DFT results

At the r2SCAN+rVV10 with HSE06 band edges level, rhombohedral LaCuO2(01-12) covered by orthorhombic CoAsS(010) shows a hole barrier from the film into the substrate of 0.323 eV and an electron barrier from the substrate into the film of -1.71 eV. At the r2SCAN+rVV10 with HSE06 band edges level, tetragonal Ca2ZnN2(001) covered by scheelite-type SrZnF4(001) shows a hole barrier from the film into the substrate of -6.42 eV and an electron barrier from the substrate into the film of -0.366 eV. At the r2SCAN+rVV10 with HSE06 band edges level, orthorhombic PbZrO3(001) covered by tetragonal Cu2HgSiTe4(001) shows a hole barrier from the film into the substrate of 1.40 eV and an electron barrier from the substrate into the film of -1.44 eV. According to r2SCAN+rVV10 with HSE06 band edges, Ruddlesden-Popper Ca3Ti2O7(100) covered by tetragonal BiOI(001) has a hole barrier from the film into the substrate of -1.47 eV and an electron barrier from the substrate into the film of -3.49 eV.